Crystal	System	Functional	Remark	Core-level Ta 4f7/2 binding energy (from the Fermi level, calibrated to one measured line) [eV]	Core-level Ta 4f7/2 binding-energy shift (relative to the substrate's own line) [eV]
bare Ta(110) slab	surface Ta atom (bonded to 10 Ta, and to 2 F of the adsorbate; 0.3 Å above the adsorbate-free surface's top heavy atom; one of 2 alike) beside reacted MoF6 (split into F4Mo (on Ta) and 2 × F (on Ta)), surface concentration Γ = 0.81 nm⁻²	PBEsol ΔSCF on r2SCAN+rVV10 geometries	its lab check passed, but had no case like this; other products may be lower	22.71	1.15